Calculated properties

Formula & Space group & System & Method & Remark & Axial ⁹¹Zr hyperfine coupling b (A∥ = a + 2b) [MHz] \\
\hline
monoclinic ZrO$_2$ & - & ($\mathrm{Va_{O}}$ + $\mathrm{Cl_{O}}$) complex, charge 0, spin 1/2, on the O site with 3 Zr at a mean 2.09 Å and the O site with 3 Zr at a mean 2.09 Å, about C1 symmetry, nucleus: Zr with 7 O at 2.07 to 2.27 Å, 3.09 Å from the atom with the most spin & r2SCAN on HSE06 geometries & hardly checked against measurements for such a metal; the orbital term is left out, and may be large; the isotropic part lacks core polarization; in a test radical the isotropic part was over 25% off the all-electron value & -6.99 \\
ordered Hf$_{0.5}$Zr$_{0.5}$O$_2$ & Pc & ($\mathrm{Y_{Hf}}$ + $\mathrm{Ga_{Hf}}$) complex, polar orthorhombic phase, Hf and Zr in alternate (001) planes, charge -1, spin 1/2, about C1 symmetry, nucleus: Zr with 7 O at 2.02 to 2.27 Å, 2.27 Å from the atom with the most spin & HSE06 & a lower, rearranged state exists; the isotropic part lacks core polarization & 0.24 \\
ZrSiO4 & I41/amd & F on O's site next to N on O's site, charge -1, spin 1/2, about Cs symmetry, nucleus: Zr with 7 O at 2.15 to 2.32 Å and 1 F at 2.26 Å, with the most spin & DD-PBE0 on HSE06 geometries & hardly checked against measurements for such a metal; this charge is never the stable one; the orbital term is left out, and may be large; the isotropic part lacks core polarization & 27.8 \\